Formula & Space group & Method & Result \\
\hline
Zn4Ta2O9 & P-1 & r²SCAN & average Bader charge of Zn 1.37 e; average Bader charge of Ta 3.03 e; average Bader charge of O -1.28 e \\
La13Gd3O24 & P1 & r²SCAN & average Bader charge of La 2.10 e; average Bader charge of Gd 2.12 e; average Bader charge of O -1.40 e \\
tetragonal MgNi2PdN & P4/mmm, #123 & r²SCAN & average Bader charge of Mg 1.66 e; average Bader charge of Ni 0.37 e; average Bader charge of Pd -0.91 e; average Bader charge of N -1.48 e \\
Y2Sc2CSb2 & I4/mmm & r²SCAN & average Bader charge of Y 1.63 e; average Bader charge of Sc 1.54 e; average Bader charge of C -2.26 e; average Bader charge of Sb -2.04 e \\
orthorhombic C2H5LiO2 & Pbca, #61 & r2SCAN+rVV10 & average Bader charge of Li 0.89 e; average Bader charge of H 0.12 e; average Bader charge of C 0.54 e; average Bader charge of O -1.29 e \\
Tl3Bi2PuS6 & C2/m & r2SCAN+rVV10 & average Bader charge of Tl 0.60 e; average Bader charge of Bi 1.36 e; average Bader charge of Pu 1.81 e; average Bader charge of S -1.06 e \\
orthorhombic La2RhSi & Amm2, #38 & r²SCAN & average Bader charge of La 1.28 e; average Bader charge of Rh -1.46 e; average Bader charge of Si -1.11 e \\
Sn(SH)I & C2/m & r2SCAN+rVV10 & average Bader charge of Sn 1.04 e; average Bader charge of H 0.01 e; average Bader charge of S -0.52 e; average Bader charge of I -0.53 e \\